Simulation summary

hybrid DFT (HSE06) gives an As-for-N substitution neighboring a Mn-for-Ga substitution in GaN (charge +2, spin 1, about C3v symmetry, nucleus: Mn with 3 N at 1.80 to 1.81 Å and 1 As at 2.23 Å, part of the defect and with the most spin) (remark: transition-metal guests' couplings missed their lab check; the orbital term is left out, and may be large) a ⁵⁵Mn isotropic hyperfine coupling constant of -47.3 MHz and an axial hyperfine constant b(⁵⁵Mn) (A∥ = A_iso + 2b) of 44.6 MHz.